At the RPBE//rev-vdW-DF2 level, the reaction Pt(CH3C(O)CHC(CH2)O)* → Pt* + CH3C(O)CHC(CH2)O* on Si-terminated PtSi(011) (axes b < a < c) (remark: this method puts whole depositions too far uphill) shows a surface reaction energy ΔE, each adsorbate in its own cell of 0.06 eV.

At the RPBE//r²SCAN+rVV10 level, the reaction Mo(PhEt)2 → C16H19Mo* + H* (by C-H scission; Mo(PhEt)2 = bis(ethylbenzene)molybdenum) on clean Mo(110) (supercell area of 1.12 nm²) (remark: not checked against measurements; a structure isn't fully relaxed) shows a reaction energy to the adsorbed products relative to the separated reactants (annealed surface) of -1.19 eV.

At the optB88-vdW//r²SCAN+rVV10 level, the reaction O-H* + Hf(NMe2)4 → O-Hf(NMe2)3* + HNMe2 (Hf(NMe2)4 = tetrakis(dimethylamido)hafnium) at a full inhibitor layer of bis(dimethylamino)dimethylsilane (bound by SiMe2(NMe2)2 + H* → SiC4H12N* + C2H7N; 1.4 per nm²) on Cu2O(100) with 5.6 bridging OH per nm² (a model of copper's native oxide) (1.43 nm² cell) (remark: not checked against measurements) shows a reaction energy from the separated reactants to the adsorbed products of -1.58 eV and a net reaction energy with reactants and products at infinite separation of -1.03 eV.

At the optB88-vdW//r²SCAN+rVV10 level, the reaction O-H* + Ru(tmm)(CO)3 → O-Ru(CO)3(tmm·H)* (Ru(tmm)(CO)3 = tricarbonyl(trimethylenemethane)ruthenium) at a full inhibitor layer of (tert-butyl)(dimethylamino)dimethylsilane (bound by SiMe2(tBu)(NMe2) + H* → SiC6H15* + C2H7N; 2.1 per nm²) on amorphous SiO₂ with 4.1 OH/nm² (supercell area of 1.45 nm²) (remark: not checked against measurements; one patch of a glass that a learned potential made; the slab has a lower form) shows a reaction energy from the separated reactants to the adsorbed products of 0.05 eV.